Simulation summary

## Ba$_6$IrAu$_2$ in Pnnm, #58
DFT (r2SCAN) results
nearest-neighbour Ba–Ir distance: 3.05 Å
nearest-neighbour Ba–Au distance: 3.29 Å